{"compound": "C22H34MnN6O12", "space_group": "P-1", "method": "r2SCAN+rVV10", "volume per atom [Å^3/atom]": 8.6}
{"compound": "Mo2CoRh5", "space_group": "Amm2", "method": "r²SCAN", "volume per atom [Å^3/atom]": 13.7}
{"compound": "Ag2LiO4V", "space_group": "I-4", "method": "r²SCAN", "volume per atom [Å^3/atom]": 13.1}
{"compound": "Br8KTi2", "space_group": "P-1", "method": "r2SCAN+U+rVV10", "volume per atom [Å^3/atom]": 34.7}